Simulation summary

## rutile (O2Ti), nearest-neighbor Al_Ti–H_i pair, charge -1, spin 1/2, about C1 symmetry, nucleus: Ti with 6 O at 1.97 to 2.04 Å, with the most spin
DD-PBE0 on HSE06 geometries results
remark: hardly checked against measurements for such a metal; much of the isotropic part may be the PAW potential's error; the orbital term is left out, and may be large
isotropic ⁴⁷Ti hyperfine coupling a: 21.7 MHz